Crystal, Symmetry, System, Method, Remark, Result
"In-substituted Al₀.₇₅Sc₀.₂₅N in the zinc blende structure, with an In cation site fraction of 4.17%", -, "stress-free, one quasi-random Al34Sc12In2N48 cell", r2SCAN meta-GGA, not checked against measurements, energy relative to the wurtzite-type (B4) structure 96.7 meV per formula unit
Ta₄N₅, #87, r2SCAN structure, GGA-PBEsol, -, ⟨vF⟩ 8.78 ×10⁵ m/s
α-quartz SiO₂(0001) surface with 9.7 geminal OH groups per nm², -, "etch step (*O)2SiF2 + H2O(g) + H2O(g) → (*O)SiF2(OH) + *OH + H2O(g) (H2O breaking the Si-O back bond, with a second H2O as the proton's relay), 1.44 nm² cell", r2SCAN+rVV10, this method missed its lab check on barriers, Ea (from the adsorbed state) 1.34 eV; E(TS) − E(separated reactants) 0.06 eV; reverse barrier from the adsorbed products 0.79 eV
am-Al₂O₃ with a surface F concentration of 7.2 at./nm², -, "surface Al atom (bonded to F and 4 O, and to Cl of the adsorbate; 1.8 Å below the adsorbate-free surface's top heavy atom) beside intact adsorbed SiH2Cl2, coverage 0.90 per nm²", HSE06 ΔSCF on r2SCAN+rVV10 geometries, "its lab check passed, but had no case like this; one small patch, and a learned potential made the glass; the surface is metastable, as it has a lower form; its calibration, in a metal, may not carry over", Al 2p3/2 XPS peak position on a binding-energy scale zeroed at the adsorbate-free surface's vacuum level and calibrated with one measured line 81.91 eV
amorphous InGaZnO4 of low density (4.75 g/cm³), -, "Zn atom (bonded to 4 O; 3.84 Å from the defect) at an O vacancy holding two H (charge +2; as one H on metal and a hydroxyl; the missing O was bonded to 2 In and 1 Ga; nearest metals Ga at 1.7 Å, In at 2.0 Å, In at 2.4 Å, Ga at 3.3 Å and Zn at 3.8 Å)", HSE06 on r2SCAN geometries, such values missed their lab check; a learned potential made the glass, ⁶⁷Zn quadrupole coupling constant (C_Q) -30.2 MHz
bare Ru(0001) surface, -, "reaction [C3H7O]* + HfCp(NMe2)3 → NMe2* + [C3H7O]Hf(C5H5)(NMe2)2 (HfCp(NMe2)3 = (cyclopentadienyl)tris(dimethylamido)hafnium) at a full inhibitor layer of isopropanol (bound by iPrOH → C3H7O* + ½ H2; 3.8 per nm²), 1.57 nm² cell, gas at 10 Pa", transition-state theory on r2SCAN+rVV10, not checked against measurements; an unconfirmed saddle; the separated products may be too high; with estimated vibrations, "lg(r_net / s⁻¹) per site, competing pathways excluded, T = 150 °C -19.5; lg(r_net / s⁻¹) per site, competing pathways excluded, T = 250 °C -17.1; lg(r_net / s⁻¹) per site, competing pathways excluded, T = 350 °C -15.5"
hydroxylated rutile-phase SnO₂(110) bearing 4.7 terminal and 4.7 bridging OH groups per nm², -, "reaction O-H* + MoO2Cl2 → O-MoO2Cl* + HCl (first ligand exchange), 1.29 nm² cell", rev-vdW-DF2//r2SCAN+rVV10, not checked against measurements; sensitive to the slab's thickness, "pre-reaction adsorption energy, negative when bound -0.68 eV; ΔE_rxn from the separated reactants to the separated products -0.07 eV; reaction energy for the lowest-energy site found, between separated reactants and separated products -0.12 eV; reaction energy ΔE, separated reactants → adsorbed products (before desorption) -0.14 eV; energy cost of desorbing the gaseous product from the surface 0.07 eV"
conversion of CH₃C(O)OOH and GeH₂(OH)(SiH₃) to CH₃COOH and GeH(OH)₂(SiH₃) in an aqueous medium, -, "undissociated molecules at 1 mol/L in pure water, no explicit solvent", ωB97M-V/SMD//B3LYP-D4, checked against only a few measurements, change in Gibbs energy on reaction at 25 °C -378.6 kJ mol⁻¹; electronic energy change of the reaction -387.2 kJ mol⁻¹
gaseous MoI5⁺, -, "triplet, rearranged, cation of: molybdenum pentaiodide", ωB97M-V//ωB97X-D3(BJ), "the singlet is spin-contaminated, so the true gap is probably about twice this; a ground state's spin is unsure", ΔE(triplet → singlet) excluding zero-point energy 0.04 eV
bixbyite In2O3, Ia-3, "F on O's site next to Mg on In's site, in its lowest form at each charge", HSE06 hybrid DFT, not checked against measurements, "relaxation volume at charge +1, Fermi level at the top of the valence band -1.5 Å³; relaxation volume for q = +1, EF at the CBM 4.5 Å³"
an isolated pair of neutral Nb and W atoms, -, "lowest electronic state found, spin-unrestricted", scalar-relativistic r2SCAN, -, difference between the numbers of majority- and minority-spin electrons at 1.4 Å 1; difference between the numbers of majority- and minority-spin electrons at 1.5 Å 1; difference between the numbers of majority- and minority-spin electrons at 1.6 Å 1; difference between the numbers of majority- and minority-spin electrons at 1.8 Å 1
"O-covered Mo(110) (0.50 ML, threefold sites, 2×1)", -, "Cl atom (bonded to 3 Mo of the surface; one of 2 alike) of reacted TiCl4 (split into Cl2Ti (on Mo and O) and 2 × Cl (on Mo)), coverage 0.89 per nm²", RPBE ΔSCF on r2SCAN+rVV10 geometries, not checked against measurements; other products may be lower, Cl 2p3/2 binding energy shift relative to Cl bonded to Ti in gas-phase TiCl₄ (work function of the adsorbate-free surface added) -2.07 eV
gaseous AgBr⁻, -, "doublet, anion of: silver monobromide", ωB97X-D3(BJ), -, q_Hirshfeld(Ag) -0.38 e; q_Hirshfeld(Br) -0.62 e; Hirshfeld spin density on Ag 0.92; Hirshfeld spin density on Br 0.08
zinc-blende Si₀.₅Ge₀.₅, #216, "Ge vacancy adjacent to the O interstitial (V_Ge–Oᵢ), an ordered alloy, in its lowest form at each charge", DD-r2SCAN, not checked against measurements, "minimum principal component of the elastic dipole tensor for q = 0 (positive = expansive) -15.7 eV; middle principal value of the elastic dipole tensor Pij at q = 0 (positive = expands the crystal) -14.7 eV; P1 in the 0 charge state (elastic dipole principal values ordered P1 ≥ P2 ≥ P3, positive for dilatation of the crystal) 3.8 eV"
adsorbate-free Mo(110) against non-crystalline Si₃N₄ with 4.3 NH₂ and 4.3 NH per square nanometre, -, "initial uptake of MoO2Cl2 after the inhibitor hexafluoroacetylacetone (enol) (100 Pa; a layer with a one-molecule gap in each cell wherever it stays), precursor at 10 Pa", transition-state theory on optB88-vdW//r2SCAN+rVV10 (no better than guessing on published processes), "r2SCAN+rVV10 missed its lab check on sticking probabilities; first steps on ideal surfaces, not a film's selectivity; one patch of a glass that a learned potential made; the slab has a lower form; this approach missed its lab check on selectivity; uptake on Mo(110) may be too high; uptake on Si3N4 is rough", log10 of the relative uptake rate on Mo(110) versus Si₃N₄ at 250 °C 3.8; log10 of the relative uptake rate on Mo(110) versus Si₃N₄ at 400 °C 3.9; log10 of the relative uptake rate on Mo(110) versus Si₃N₄ at 550 °C 3.9
amorphous In-Zn oxide (In:Zn = 1:5), -, "Zn atom (bonded to 5 O; to 4 O without the defect; 3.55 Å from the defect) at an O vacancy (charge 0; the missing O was bonded to 4 Zn; nearest metals Zn at 1.7 Å, Zn at 1.9 Å, Zn at 2.1 Å, Zn at 2.8 Å and Zn at 2.9 Å)", HSE06 on r2SCAN geometries, such values missed their lab check; a learned potential made the glass; it may ionize in a larger cell, ⁶⁷Zn quadrupole coupling constant (C_Q) 17.5 MHz